HSE06 run on Hg2ZnMgSeTe3 (No. 25) finished: theoretical density = 6.247 g/cm3, average nearest-neighbor distance ⟨dNN⟩ = 2.670 Å, lattice constant a = 4.472 Å, cell parameter along the b axis = 9.030 Å, c-axis lattice parameter = 6.270 Å, ⟨d⟩ from the Mg site to its 4 NNs = 2.775 Å
HSE06 run on stannite Cu2CdSiTe4 (I-42m) finished: ω_max(Γ) of the simulation cell = 367.4 cm-1
PET-OMAD-S (machine-learned potential) run on B3As2Sb (I-4m2) finished: V/N = 15.0 Å^3/atom
PET-OMat-S (machine-learned potential) run on Nb3Zr4 (No. 139) finished: bulk modulus B0 = 100 GPa